Computed values

Formula; Symmetry; Case; Functional; Result
Ba2Al3InO8; P3; in the unit cell of Ba2Al3GaO8; hybrid DFT (HSE06); "avg. NN distance rNN 1.904 Å; average In-site bond length (4 nearest neighbors) 2.004 Å"
FeV2InN; P4/mmm; in the unit cell of FeCo2InN; DFT-PBEsol; "avg. NN distance rNN 2.057 Å; average V-site bond length (2 nearest neighbors) 1.899 Å"
brownmillerite-type Sr2In2O5; -; uniaxial [010] strain of -1.5%, laterally clamped; hybrid DFT (HSE06); "avg. NN distance rNN 2.152 Å; d_min(In–first shell) 2.017 Å; maximum distance from In to its first-shell neighbors 2.262 Å"
Tl5HF4; C2/m; in the unit cell of Cs5HF4; DFT (r2SCAN); "avg. NN distance rNN 2.416 Å; average Tl-site bond length (6 nearest neighbors) 3.038 Å"
TaNbPd6; P-6m2; +2% biaxial strain in the (11-20) plane, other dimensions held; DFT (r2SCAN); "avg. NN distance rNN 2.743 Å; d_min(Pd–first shell) 2.730 Å; maximum distance from Pd to its first-shell neighbors 2.875 Å"
YNi3Si2; P6/mmm; in the unit cell of YRh3Si2; DFT (r2SCAN); "avg. NN distance rNN 2.539 Å; average Ni-site bond length (4 nearest neighbors) 2.411 Å"
Pb2Cd2SnSe5; Cm; in the unit cell of Pb2Cd2ZnSe5; hybrid DFT (HSE06); "avg. NN distance rNN 2.683 Å; average Sn-site bond length (4 nearest neighbors) 2.800 Å"
NbMoS4; R3m; +3% shear strain between [11-20] and [1-100]; r2SCAN+D3(BJ); "avg. NN distance rNN 2.424 Å; d_min(Mo–first shell) 2.405 Å; maximum distance from Mo to its first-shell neighbors 2.432 Å"
PbSiC3; R3m; on the lattice of GeSiC3; r2SCAN+rVV10; "avg. NN distance rNN 1.776 Å; average Pb-site bond length (first coordination sphere) 2.160 Å"
CrMo4Ni; P3m1; in the unit cell of WMo4Ni; DFT-PBEsol; "avg. NN distance rNN 2.705 Å; average Cr-site bond length (12 nearest neighbors) 2.739 Å"
SrPtPb; P213; +3% biaxial strain in (001), no Poisson relaxation; DFT (r2SCAN); "avg. NN distance rNN 2.870 Å; d_min(Pt–first shell) 2.725 Å; maximum distance from Pt to its first-shell neighbors 2.729 Å"
Sc3BP4; R3m; on the lattice of Al3BP4; DFT (r2SCAN); "avg. NN distance rNN 2.204 Å; average Sc-site bond length (4 nearest neighbors) 2.354 Å"
Sc5Ag4In; P4/mmm; +2.25% biaxial strain in the (001) plane, other dimensions held; DFT (r2SCAN); "avg. NN distance rNN 3.012 Å; d_min(In–first shell) 3.139 Å; maximum distance from In to its first-shell neighbors 3.588 Å"
C10H6Al2F4N4; C2/m; in the unit cell of C10H6Ga2F4N4; HSE06+D3; "avg. NN distance rNN 1.285 Å; average Al-site bond length (4 nearest neighbors) 1.775 Å"
BaFePtO6; P-31c; in the unit cell of BaRuPtO6; DFT (r2SCAN); "avg. NN distance rNN 1.983 Å; average Fe-site bond length (6 nearest neighbors) 1.877 Å"
BaAgN; C2/c; uniaxial [010] strain of +2.4%, laterally clamped; DFT (r2SCAN); "avg. NN distance rNN 2.334 Å; d_min(Ba–first shell) 2.770 Å; maximum distance from Ba to its first-shell neighbors 3.001 Å"
CdZn3Se3Te; R3m; in the unit cell of MgZn3Se3Te; DFT (r2SCAN); "avg. NN distance rNN 2.472 Å; average Cd-site bond length (4 nearest neighbors) 2.648 Å"
Hf2CrNi; P4/mmm; in the unit cell of Hf2CrPt; DFT (r2SCAN); "avg. NN distance rNN 2.812 Å; average Ni-site bond length (14 nearest neighbors) 2.998 Å"
Mg2Y2O5; P63/mmc; in the unit cell of Mg2Sc2O5; DFT (r2SCAN); "avg. NN distance rNN 1.956 Å; average Y-site bond length (first coordination sphere) 2.139 Å"
Ga7AlSe5S3; P3m1; +2.25% biaxial strain in (0001), no Poisson relaxation; HSE06+D3; "avg. NN distance rNN 2.432 Å; d_min(Al–first shell) 2.448 Å; maximum distance from Al to its first-shell neighbors 2.505 Å"
Cr8Al; I4/mmm; uniaxial [001] strain of +1%, laterally clamped; DFT (r2SCAN); "avg. NN distance rNN 2.413 Å; d_min(Cr–first shell) 2.323 Å; maximum distance from Cr to its first-shell neighbors 2.988 Å"
Sr2Pt4Ga3Al; P-4m2; uniaxial [001] strain of +2%, laterally clamped; DFT (r2SCAN); "avg. NN distance rNN 2.705 Å; d_min(Al–first shell) 2.564 Å; maximum distance from Al to its first-shell neighbors 2.564 Å"
HfW4Si3C8; P3m1; +3% biaxial strain in the (0001) plane, other dimensions held; DFT (r2SCAN); "avg. NN distance rNN 1.996 Å; d_min(C–first shell) 1.949 Å; maximum distance from C to its first-shell neighbors 2.250 Å"
Zr3Ir2Cu; P4/mmm; in the unit cell of Zr3Co2Cu; DFT (r2SCAN); "avg. NN distance rNN 2.757 Å; average Ir-site bond length (14 nearest neighbors) 2.956 Å"